{"formula": "Rb2LiAlF6", "sg": "P-3m1", "case": "(11-20) surface, 5.9 Å film", "xc": "HSE06", "electron affinity [eV]": 1.2}
{"formula": "trigonal MgZn2F6 (magnesium zinc fluoride)", "sg": "P-31m", "case": "(10-10) face, d_slab = 17.7 Å", "xc": "r2SCAN", "electron affinity [eV]": 2.9}
{"formula": "Ga2AlBAs4", "sg": "R3m", "case": "(11-20) surface, 9.6 Å film", "xc": "BEEF-vdW", "electron affinity [eV]": 4.5}
{"formula": "orthorhombic CsRbTlBi intermetallic", "sg": "Imm2", "case": "(010) face, d_slab = 15.7 Å", "xc": "r2SCAN", "electron affinity [eV]": 2.0}
{"formula": "rhombohedral Pb3CdS2Se2 (11-20)", "sg": "R-3m", "case": "d_slab = 8.3 Å", "xc": "SCAN+rVV10", "electron affinity [eV]": 3.4}
{"formula": "Hf2PtSe4Te2", "case": "ultrathin sheet", "xc": "MS-B86bl", "remark": "doubtful", "electron affinity [eV]": 4.4}
{"formula": "rhombohedral carborundum", "sg": "R3m", "case": "ultrathin sheet, 1L", "xc": "HISS", "electron affinity [eV]": 2.1, "experiment": "SiC (4H, P63mc): electron affinity 3.2 eV"}
{"formula": "monoclinic TlGeF2Br", "sg": "P2_1/m", "case": "ultrathin sheet, 1L", "xc": "HSE06", "remark": "doubtful: the cell may not be fully relaxed", "electron affinity [eV]": 2.5}
{"formula": "AgInSe2", "sg": "Pna21", "case": "(100) surface, 14.6 Å film", "xc": "r2SCAN", "electron affinity [eV]": 4.8}
{"formula": "Mo2Se3Te", "case": "neutral vacant tellurium site in a sheet, simulation box of 36 atoms", "xc": "r2SCAN+D3(BJ)-ATM", "remark": "doubtful", "electron affinity [eV]": 4.6}
{"formula": "Li3Tl2Br5", "sg": "C2/m", "case": "(010) surface, 8.3 Å film", "xc": "LDA", "electron affinity [eV]": 2.8}
{"formula": "tetragonal RbCl2F (110)", "sg": "P4/mmm", "case": "d_slab = 11.2 Å", "xc": "EV93", "electron affinity [eV]": 3.1}
{"formula": "lithium chloride", "case": "slab model of the (110) surface, thickness ~12 Å, Na replacing the outermost Li atoms", "xc": "N12-SX", "electron affinity [eV]": 1.7}
{"formula": "cubic Ca2RuH6 (calcium ruthenium hydride)", "sg": "Fm-3m", "case": "(111) face, d_slab = 4.1 Å", "xc": "LDA", "electron affinity [eV]": 1.3}
{"formula": "rhombohedral CaPuO4 (calcium plutonium oxide)", "sg": "R-3m", "case": "(11-20) face, d_slab = 3.8 Å", "xc": "PBEsol+U+SOC", "electron affinity [eV]": 3.8}
{"formula": "Cu2CdSiS4", "sg": "I-42m", "case": "(100) surface, 10.8 Å film", "xc": "HISS", "electron affinity [eV]": 4.7}
{"formula": "AgBi2O3F", "sg": "P21/m", "case": "(010) surface, 5.3 Å film", "xc": "HSEsol+SOC", "electron affinity [eV]": 3.2}
{"formula": "monoclinic Al5P2As2Sb (010)", "sg": "Cm", "case": "d_slab = 6.0 Å", "xc": "r2SCAN", "electron affinity [eV]": 5.0}
{"formula": "LaS2", "sg": "Pnma", "case": "(100) surface, 12.1 Å film", "xc": "HSE06", "electron affinity [eV]": 3.3}
{"formula": "InAlS2Se", "sg": "Cmc21", "case": "sheet, 1 layer", "xc": "LDA", "electron affinity [eV]": 4.7}
{"formula": "rhombohedral Sr2AgO2Br (11-20)", "sg": "R-3m", "case": "d_slab = 4.0 Å", "xc": "PBEsol", "electron affinity [eV]": 1.7}
{"formula": "orthorhombic Ag2SiTe3 (010)", "sg": "Cmc2_1", "case": "d_slab = 11.4 Å", "xc": "HSE06", "electron affinity [eV]": 4.0}
{"formula": "monoclinic FrCdI3 (francium cadmium iodide)", "sg": "C2/m", "case": "(001) face, d_slab = 12.2 Å", "xc": "r2SCAN+rVV10", "electron affinity [eV]": 2.6}
{"formula": "tetragonal KLiS (potassium lithium sulfide)", "sg": "P4/nmm", "case": "(100) face, d_slab = 4.3 Å", "xc": "r2SCAN+rVV10", "electron affinity [eV]": 0.9}